Computed values

## La₆Bi₃As₂Se (space group #12)
r2SCAN+rVV10 results
orbital-resolved DOS at E_F for La 5d (eV⁻¹ per La atom): 0.35
orbital-resolved DOS at E_F for La 4f (eV⁻¹ per La atom): 0.048
orbital-resolved DOS at E_F for Bi 6s (eV⁻¹ per Bi atom): 0.001
orbital-resolved DOS at E_F for Bi 6p (eV⁻¹ per Bi atom): 0.076
orbital-resolved DOS at E_F for As 4s (eV⁻¹ per As atom): 0.001
orbital-resolved DOS at E_F for As 4p (eV⁻¹ per As atom): 0.050

## CrP₂O₇ (space group #14)
r2SCAN+U results
effective electron mass in the b direction: 1.2 m_0
electron effective mass at 2° from the a axis: 1.3 m_0
electron m* at 2° relative to the a–b plane normal: 7.9 m_0